Simulation summary

We ran LAK on r2SCAN geometries on an O atom (bonded to 2 In and 1 Ga; 3.51 Å from the defect) at an O vacancy (charge 0; the missing O was bonded to 2 In and 1 Zn; nearest metals In at 1.7 Å, In at 2.0 Å, Zn at 2.6 Å, Ga at 3.4 Å and Ga at 3.7 Å) in a-InGaZnO₄ (remark: such values missed their lab check; a learned potential made the glass) and found that its C_Q(¹⁷O) is 3.31 MHz.